DFT results

Compound & Space group & System & Functional & Remark & Result \\
\hline
monoclinic ZrO2 & - & complex of a substitutional N impurity at the O site and a substitutional Ti impurity at the Zr site, charge +3, at a 3-fold site of O, C1 symmetry, atom: the defect's N, with 2 O, 1 Ti and 2 Zr as neighbours & r2SCAN meta-GGA & - & largest wavenumber from the one-atom partial Hessian (rest of the lattice frozen) 755 cm^-1; middle principal Einstein frequency of the atom with the rest of the lattice held fixed 669 cm^-1; Einstein-oscillator wavenumber ν̃_E for one atom vibrating along its axis of smallest force constant in an otherwise rigid lattice 542 cm^-1 \\
ferroelectric orthorhombic HfO2 & - & complex of a substitutional C impurity at the O site and a substitutional Si impurity at the Hf site, charge +1, at a 4-fold site of O, C1 symmetry, atom: the defect's C, with 1 O, 1 Si and 2 Hf as neighbours & r2SCAN meta-GGA & - & largest wavenumber from the one-atom partial Hessian (rest of the lattice frozen) 852 cm^-1; middle principal Einstein frequency of the atom with the rest of the lattice held fixed 645 cm^-1; Einstein-oscillator wavenumber ν̃_E for one atom vibrating along its axis of smallest force constant in an otherwise rigid lattice 381 cm^-1 \\
4H-SiC & - & complex of a substitutional F impurity at the C site and a substitutional Mg impurity at the Si site, 4H polytype, charge -1, Cs symmetry, atom: the defect's F, with 1 Si and 1 Mg as neighbours & r2SCAN meta-GGA & - & largest wavenumber from the one-atom partial Hessian (rest of the lattice frozen) 658 cm^-1; middle principal Einstein frequency of the atom with the rest of the lattice held fixed 298 cm^-1; Einstein-oscillator wavenumber ν̃_E for one atom vibrating along its axis of smallest force constant in an otherwise rigid lattice 226 cm^-1 \\
wurtzite GaN & P63mc & Al on Ga's site next to B on Ga's site, charge +1, Cs symmetry, atom: the defect's Al, with 4 N as neighbours & r2SCAN meta-GGA & further local modes may be missing & largest wavenumber from the one-atom partial Hessian (rest of the lattice frozen) 486 cm^-1; middle principal Einstein frequency of the atom with the rest of the lattice held fixed 483 cm^-1; Einstein-oscillator wavenumber ν̃_E for one atom vibrating along its axis of smallest force constant in an otherwise rigid lattice 431 cm^-1 \\
wurtzite AlN & - & substitutional C impurity at the N site, charge +4, Cs symmetry, atom: the defect's C, with 1 N and 2 Al as neighbours & r2SCAN meta-GGA & - & largest wavenumber from the one-atom partial Hessian (rest of the lattice frozen) 1076 cm^-1; middle principal Einstein frequency of the atom with the rest of the lattice held fixed 463 cm^-1; Einstein-oscillator wavenumber ν̃_E for one atom vibrating along its axis of smallest force constant in an otherwise rigid lattice 307 cm^-1 \\
periclase (MgO) & - & complex of a substitutional N impurity at the O site and the H interstitial, charge +1, Cs but nearly C3v symmetry, atom: the defect's H, with 1 N and 3 Mg as neighbours & r2SCAN meta-GGA & - & largest wavenumber from the one-atom partial Hessian (rest of the lattice frozen) 3197 cm^-1; middle principal Einstein frequency of the atom with the rest of the lattice held fixed 1145 cm^-1; Einstein-oscillator wavenumber ν̃_E for one atom vibrating along its axis of smallest force constant in an otherwise rigid lattice 946 cm^-1 \\
beta-Ga2O3 & C2/m & S on O's site, charge 0, at a 3-fold site of O, Cs symmetry, atom: the defect's S, with 3 Ga as neighbours & PBEsol at r2SCAN's lattice & - & largest wavenumber from the one-atom partial Hessian (rest of the lattice frozen) 432 cm^-1 \\
diamond (C) & - & complex of an Al substitutional and an O substitutional, charge 0, Cs symmetry, atom: the defect's O, with 2 C and 1 Al as neighbours & PBEsol at r2SCAN's lattice & - & largest wavenumber from the one-atom partial Hessian (rest of the lattice frozen) 865 cm^-1 \\